Computed values

Within r²SCAN, orthorhombic AlDy (Pbcm, orthorhombic) is found to have a bandwidth of hyperbolic dispersion of 0.00 eV and an average interband ε₂ between 800 and 2500 nm of 42.
Within r²SCAN, monoclinic BiPdAs2 (C2/m, monoclinic) is found to have a bandwidth of hyperbolic dispersion of 0.00 eV and an average interband ε₂ between 800 and 2500 nm of 30.
Within r²SCAN, YNiCu4 (P-6m2) is found to have a bandwidth of hyperbolic dispersion of 0.00 eV and an average interband ε₂ between 800 and 2500 nm of 42.
Within r²SCAN, Mg5Rh2 (R-3m) is found to have a bandwidth of hyperbolic dispersion of 0.00 eV and an average interband ε₂ between 800 and 2500 nm of 35.
monoclinic NbZr2Y3N6 (C2/m, monoclinic) was studied in r²SCAN, where its bandwidth of hyperbolic dispersion equals 0.00 eV and its average interband ε₂ between 800 and 2500 nm equals 26.
tetragonal PtCaGe3 (I4mm, tetragonal) was studied in r²SCAN, where its bandwidth of hyperbolic dispersion equals 0.00 eV and its average interband ε₂ between 800 and 2500 nm equals 35.
Within r²SCAN, hexagonal AuAgCuMg3Y3 (P-6, hexagonal) is found to have a bandwidth of hyperbolic dispersion of 0.00 eV and an average interband ε₂ between 800 and 2500 nm of 39.
Within r²SCAN, hexagonal Al2Ag3Sc (P6_3/mmc, hexagonal) is found to have a bandwidth of hyperbolic dispersion of 0.00 eV and an average interband ε₂ between 800 and 2500 nm of 47.
orthorhombic Zn2Au3Li3 (Immm, orthorhombic) was studied in r²SCAN, where its bandwidth of hyperbolic dispersion equals 0.00 eV and its average interband ε₂ between 800 and 2500 nm equals 46.
Within r²SCAN, HfZr3 (Pmmn) is found to have a bandwidth of hyperbolic dispersion of 0.00 eV and an average interband ε₂ between 800 and 2500 nm of 42.
tetragonal CuMgGe (I4/mmm, tetragonal) was studied in r²SCAN, where its bandwidth of hyperbolic dispersion equals 0.00 eV and its average interband ε₂ between 800 and 2500 nm equals 38.
Within r²SCAN, orthorhombic Zn2Cu6Pd (Immm, orthorhombic) is found to have a bandwidth of hyperbolic dispersion of 0.00 eV and an average interband ε₂ between 800 and 2500 nm of 31.